Crystal & Symmetry & Case & Theory & Total magnetic moment per atom [μB per atom] \\
\hline
AlMn2W & Fm-3m, no. 225 & (110) face, slab thickness = 8.3 Å & GGA-PBEsol & 0.5 \\